Computed values

Crystal; Symmetry; Case; Functional; Mean atomic volume [Å³/atom]
NaLuSe₂; R3̄m, rhombohedral; -; r²SCAN; 24.6
NiGaGe; Cmce; no spin; r²SCAN; 14.4
LaBSe₃; Pna2₁, orthorhombic; -; GGA-PBE; 24.5
Ca₃B₂N₄; C2/m, monoclinic; -; r²SCAN; 13.6